Computed values

With optB88-vdW, we obtain for a neutral Mn-on-Nb antisite in ordered Ta0.5Nb0.5Mn2 (F-43m, cubic) (24-atom host supercell) (remark: doubtful) a total spin moment per cell of 2.333 μB.